First-principles data

Q: What does r²SCAN give for orthorhombic Hf₃ZnO(010) in Cmcm?
A: The WF is 3.6 eV.

Q: What does r²SCAN give for the (010) surface of Ho2NiIn in Cmcm (no spin)?
A: The WF is 3.2 eV.

Task: estimate the r²SCAN result for orthorhombic Zr₆RuO(610) in Pmc2₁.
Answer: WF 3.6 eV

Task: estimate the r²SCAN result for monoclinic Zr₈O₃N(201) in C2/m.
Answer: WF 3.5 eV

Task: estimate the r²SCAN result for hexagonal Ta₂MnFe₃(112̄0) in P6₃/mmc.
Answer: WF 4.2 eV

Task: estimate the r²SCAN result for tetragonal Co₂TiSn(001) in P4/mmm.
Answer: WF 5.0 eV

Task: estimate the r²SCAN result for orthorhombic NbCo₂B₄(001) in Immm (no spin).
Answer: WF 5.0 eV

Q: What does r²SCAN give for the (210) surface of MoPt3Si4 in Pnma?
A: The WF is 5.0 eV.

Task: estimate the r²SCAN result for orthorhombic CaIrIn₂(041) in Cmcm.
Answer: WF 2.6 eV

Task: estimate the r²SCAN result for orthorhombic ErSiH(130) in Cmcm.
Answer: WF 3.9 eV

Q: What does r2SCAN+rVV10 give for the (010) surface of Y3GeSe2 in Immm?
A: The WF is 2.9 eV.

Q: What does r²SCAN give for orthorhombic HfCuGe(101) in Pnma?
A: The WF is 4.6 eV.

Task: estimate the r²SCAN result for monoclinic Fe₈Co₂Si(601) in C2/m.
Answer: WF 4.8 eV

Task: estimate the r²SCAN result for the (001) surface of HfTaSi in Fmmm.
Answer: WF 4.6 eV

Task: estimate the r²SCAN result for cubic HfNb₂Mo(331) in Fm3̄m.
Answer: WF 3.9 eV

Task: estimate the r²SCAN result for orthorhombic MnNiSi(210) in Pnma.
Answer: WF 4.9 eV

Q: What does r²SCAN give for the (001) surface of Y2Ir2Cu in Immm?
A: The WF is 2.4 eV.

Task: estimate the r²SCAN result for tetragonal Pt₃Sb(110) in I4/mmm.
Answer: WF 4.6 eV

Q: What does DFT-LDA give for orthorhombic Ni₃B(201) in Pnma (no spin)?
A: The WF is 5.4 eV.

Q: What does r2SCAN+rVV10 give for full-Heusler Ru₂TiGe(110)?
A: The WF is 4.5 eV.

Q: What does r²SCAN give for hexagonal Zr₂Te(0001) in P6₃/mmc?
A: The WF is 4.8 eV.

Task: estimate the r²SCAN result for HP-LaPtSn(101̄0).
Answer: WF 2.7 eV

Q: What does r2SCAN+rVV10 give for trigonal Mg₃Nb₆O₁₁(0001) in P3̄m1?
A: The WF is 3.3 eV.

Q: What does r²SCAN give for triclinic Mn₄Ru₃Ga₂(110) in P1̄?
A: The WF is 4.0 eV.

Q: What does r²SCAN give for cubic TiVRe₂(210) in Fm3̄m?
A: The WF is 4.2 eV.

Task: estimate the r2SCAN+rVV10 result for the (123) surface of Sc6Pt5 in Immm.
Answer: WF 3.7 eV

Q: What does r²SCAN give for the (150) surface of Ti2PtN in Cmcm?
A: The WF is 3.8 eV.

Task: estimate the r²SCAN result for tetragonal Nb₄CuSi(102) in P4/mcc.
Answer: WF 3.8 eV

Task: estimate the r²SCAN result for tetragonal Yb₅Si₃(001) in I4/mcm.
Answer: WF 3.9 eV

Q: What does r²SCAN give for the (10-11) surface of Cr2Rh4C in P-3m1?
A: The WF is 4.7 eV.

Q: What does r²SCAN give for tetragonal FeIr₄(120) in I4/m?
A: The WF is 4.8 eV.

Q: What does r²SCAN give for the (100) surface of Tm2Ir2Cu in Immm?
A: The WF is 3.8 eV.